[ωB97M-V//ωB97X-D3(BJ)] product complex of the gas-phase ligand exchange Nb(N(CH3)2)5 + Si2H6 → NbH(N(CH3)2)4 + CH3N(CH3)SiH2SiH3, singlet (remark: not checked against measurements): enthalpy at 298 K relative to the separated reactants = -13.4 kJ/mol
[PW6B95-D3(BJ)//ωB97X-D3(BJ)] the reactant complex of the gas-phase oxidative addition RhCl(PF3) + PH3 → RhH(PH2)Cl(PF3), triplet (remark: not checked against measurements): enthalpy at 298 K relative to the separated reactants = -94.7 kJ/mol
[ωB97M-V//ωB97X-D3(BJ)] reactant complex of the gas-phase protolysis Al(CH3CH(CH3)O)(CH3)(OH) + H2O → Al(CH3CH(CH3)O)(OH)2 + CH4, singlet (remark: not checked against measurements): enthalpy at 298 K relative to the separated reactants = -73.2 kJ/mol